InGa2Sc3N6 (space group Amm2), -1% biaxial strain in the (001) plane by r²SCAN → a 4.521 Å, b 3.557 Å, cell length c 19.04 Å, density 5.133 g/cm3, average nearest-neighbor distance 2.054 Å, minimum distance from N to its nearest neighbors 1.981 Å
Ga2AlTe4 (space group Aem2) by r²SCAN → calculated electronic band gap 0.0 eV
BaGd2Se3 (space group P-3m1) by LDA+U (remark: not the ground state) → magnetic moment 2.4 μB/atom
CrNi2Al3 (space group P4/mmm) by r²SCAN (remark: not the ground state) → mean density of states in a window of roughly ±0.4 eV centred on EF 0.473 states/eV per atom, maximum spin magnetic moment on a single atom 2.744 μB
C23H12F3NO6Te4 (space group P-1) by r2SCAN+D3(BJ) → calculated electronic band gap 0.9 eV
SiSb3 (space group R-3m) by SCAN+rVV10 → mean density of states in a window of roughly ±0.2 eV centred on EF 0.388 states/eV per atom
CaZrN2 (space group P4/nmm) by GGA-PBEsol → median photon energy hν for optical transitions 5.186 eV
Ir3CuAl3 (space group R3m), -3.6% biaxial strain in the (10-10) plane, other dimensions held by GGA-PBEsol → mean density of states in a window of roughly ±0.2 eV centred on EF 0.564 states/eV per atom, strain energy per atom 61.99 meV/atom, avg. in-plane stress (+ = tension) -21.72 GPa
C4H10 (space group P2_1/c), at 2 GPa by r2SCAN+D3(BJ) → atomic volume 6 A^3/atom
TaNb5Ir2 (space group P-4m2) by LDA (remark: doubtful: it includes the strain energy of another functional's geometry) → E_f -0.4 eV/atom
C2N2O (space group Cmce) by DSH → calculated electronic band gap 9.7 eV
Cd3HgZnS5 (space group R3m) by HSE → calculated electronic band gap 1.6 eV